SiHBr3(ads) on Si-terminated MoSi2(112), tetragonal phase / rev-vdW-DF2 / zero-point energy change on adsorption 0.02 eV / net Bader charge on the adsorbate -0.02 e / work function change on adsorption (one adsorbate per 1.24 nm²) -0.34 eV / highest harmonic wavenumber of the adsorbate 2209 cm-1
CH3NCO adsorbed on Cu(111) / rev-vdW-DF2 / zero-point energy change on adsorption 0 eV / net Bader charge on the adsorbate -0.57 e / work function change on adsorption (one adsorbate per 0.9 nm²) 0.09 eV / highest harmonic wavenumber of the adsorbate 3015 cm-1